Simulation summary

tetragonal ordered In0.5Al0.5P (space group P-4m2, No. 115), C_i center
functional: r²SCAN
remark: this charge state isn't settled
d_NN(C–P) at q = 0: 1.71 Å